First-principles data

Crystal, Space group, Theory, Result
Ti₂CSb, R-3m, r2SCAN meta-GGA, Ti-site V_zz 1.71 ×10²¹ V/m²; η_Q(Ti) 0.00; magnitude of C_Q(Ti) 10.2 MHz; Ti NQR frequency ν_NQR (highest line) 2.19 MHz; C-site V_zz 0.23 ×10²¹ V/m²; η_Q(C) 0.00
InZn₂Rh₅La₂, P4/mbm, r2SCAN meta-GGA, volume-normalized absorption cross section of a small nanosphere in water (400–700 nm) 16 μm²/μm³; volume-normalized absorption cross section of a small nanosphere in water (700–1350 nm) 5.6 μm²/μm³